First-principles data

Crystal & Space group & Case & Method & r_min(P–Te), charge state q = +3 [Å] & r_min(P–Te), charge state q = -1 [Å] \\
\hline
BiSbTe₃ & #10 & phosphorus interstitial (Pᵢ), atomically ordered alloy & DD-RSH-CAM & 2.52 & 2.47 \\